DFT results

rev-vdW-DF2 predicts that the band of the rock of CH2 bonded to C and N (mixed with the torsion of OH bonded to Si; C-C stretch of CH2 bonded to two C; the 2nd highest in wavenumber of 4 such; one mode per cell) at the reacting site after the step O-H* + SiMe3(NC4H8) → O-SiMe2(NC4H8)* + CH4 on α-cristobalite SiO2(101) with 4.9 single silanols per nm² (1.6 nm² cell) (remark: such values missed their lab check in r2SCAN+rVV10; the product may have lower forms) has a harmonic vibrational wavenumber ν̃ of 1034 cm⁻¹.